DD-PBE0 on HSE06 geometries run on quartz (silicon dioxide) (P3_221, no. 154), As at the Si position complexed with F at the O position, charge +1, spin 1/2, about C1 symmetry, nucleus: O with 2 Si at 1.61 to 1.63 Å, 3.13 Å from the atom with the most spin (remark: this charge is never the stable one) finished: isotropic ¹⁷O HFCC = -4.60 MHz, ¹⁷O anisotropic hfi parameter (A∥ − a)/2 = -1.54 MHz, ¹⁷O quadrupolar coupling constant CQ = -5.29 MHz, net spin within the atom's Voronoi cell = 0.012 electrons